We ran r²SCAN on SnCdSSe (space group P2/m) (-0.8% biaxial strain in the (001) plane) and found that its longest Cd–X distance (X = first-shell neighbor) is 2.846 Å and its strain along the (001) plane normal is 0.816 %.
We ran rev-vdW-DF2 on MnIr$_{3}$O$_{8}$ (space group R-3m, #166) (+1% uniaxial deformation along [11-20]) and found that its mean transverse strain ε$_{trans}$ is -0.429 %.
We ran GGA-PBEsol on CsKZnPb (space group Ama2, #40) (cell parameters taken from CsKCdPb) and found that its mean distance to the closest neighbouring atom is 3.244 Å and its ⟨d⟩ from the Zn site to its 2 NNs is 2.681 Å.
When BaSrScRuO$_{6}$ (space group F-43m, #216) is calculated with SevenNet-0 (machine-learned potential) (remark: not the ground state), the mean atomic volume is 13.6 Å3/atom.